Computed values

Within OFR2, Sr2Au6Ge3 (P31m) is found to have a density of states within about 0.4 eV of the Fermi level of 0.393 states/eV per atom.
Within r²SCAN+rVV10, the (010) face of URuB4 (No. 65) (14.0 Å film) is found to have a work function of 3.22 eV.
Within DFT-PBEsol, InZrF5 (No. 8) (remark: doubtful) is found to have a hole mass (harmonic mean over directions) of 1.372 m_e.
The (001) surface of Cs2HgF4 (I4/mmm) (7.1 Å film) was studied in r²SCAN-L, where its electron affinity equals 2.20 eV.
The (110) surface of RbKNaSb (F-43m) (11.5 Å film) was studied in DFT-PBEsol, where its theoretical band gap equals 0.40 eV.
Within DFT-PBEsol, SrHfIr2Al (I-4m2) is found to have an elastic constant C33 of 198.2 GPa, an elastic constant C44 of 36.87 GPa, a Poisson's ratio (Hill average) of 0.353, a longitudinal speed of sound in a polycrystal of 4.029 km/s, a transverse speed of sound in a polycrystal of 1.921 km/s and an elastic Debye temperature of 235.6 K.
Within r²SCAN+D3(BJ), the (001) surface of YInO3 (Pnma) (8.2 Å film) is found to have a surface energy of 1.65 J/m².
Within vdW-DF3-opt2, Cu2HgGeSe2Te2 (Fmm2) is found to have a density of states within about 0.2 eV of the Fermi level of 0.107 states/eV per atom.